Calculated properties

HSE06 on r2SCAN geometries gives a Zn atom (bonded to 4 O; 2.65 Å from the defect) at interstitial H (charge -1; as H on metal; nearest metals In at 1.8 Å, Zn at 2.7 Å, Zn at 2.7 Å, Ga at 2.9 Å and Ga at 3.3 Å) in low-density non-crystalline InGaZnO4 (mass density 5.24 g/cm³) (remark: such values missed their lab check; a learned potential made the glass; usually not the lowest form at this charge) a ⁶⁷Zn C_Q of -17.1 MHz.